First-principles data

Compound	Space group	Case	Functional	Remark	Result
HgIn2PbCl4	C2/m	-	GAM	doubtful: it includes the strain energy of another functional's geometry	enthalpy of formation -0.91 eV per atom
Zr5TiN6	C2/m	Ti_Zr× (site 3 of 3), 36-atom host supercell, chemical potentials taken from the elemental phases	DFT-r2SCAN	-	E_form 0.28 eV
Ba2SrAl2As4	C2/m	-	PET-OMat-S (machine-learned potential)	-	lowest zone-center optical phonon frequency (negative if imaginary) 51.30 cm⁻¹
(100) Au3SbBi2 surface	Cmcm	t_film = 13.6 Å	DFT-HSE06	-	near-Fermi-level density of states (DOS, window half-width ≈ 0.2 eV) 0.348 states/eV per atom
Li8Be4Sn3Ge	P-43m	-	DFT-HSE06	-	density 3.845 g/cm3; avg. NN distance r_NN 2.591 angstrom; a 6.079 angstrom; average distance between Sn and its 8 nearest neighbours 2.659 angstrom; average distance between Ge and its 8 nearest neighbours 2.556 angstrom
(010) Ti5V3C2N2 surface	Cm	t_film = 6.8 Å	DFT-PBEsol	-	E_surf 2.65 J/m²
CaPt2Zn	C2/m	H_i×, 36 atoms/cell	DFT-HSE06	-	near-Fermi-level density of states (DOS, window half-width ≈ 0.4 eV) 0.266 states/eV per atom
YSI	Pmmn	-	HISS	doubtful	electron effective mass m* 0.66 m_0
(010) BaAg2AlSe4 surface	I222	t_film = 10.7 Å	r2SCAN+SOC	-	E_vac − E_F 5.78 eV
(110) ScHfZn2 surface	Fm-3m	t_film = 4.6 Å	DFT-HSE06	-	near-Fermi-level density of states (DOS, window half-width ≈ 0.2 eV) 0.644 states/eV per atom
SrCaIr4In4	Cmmm	-	DFT-PBEsol	-	enthalpy of formation -0.26 eV per atom
Sn2Ge2SeTe3	R3m	V_Se×, 32 atoms/cell	DFT-r2SCAN	-	average displacement of first-nearest-neighbor atoms away from the defect site -0.095 angstrom; max. displacement of host atoms 0.328 angstrom